[r2SCAN] Na2(HF2)F2 (P2/m, no. 10): formation energy = -2.17 eV/atom
[r²SCAN+rVV10] Li2HgSnSe4 (I-42m, no. 121): formation energy = -0.79 eV/atom
[r2SCAN] Tl2CrO4 (Pnma): formation energy = -1.54 eV/atom; vs measured: formation enthalpy = -1.42 eV/atom (orthorhombic, 298 K)
[r2SCAN] Ca2Au2In3Al (Cm): formation energy = -0.63 eV/atom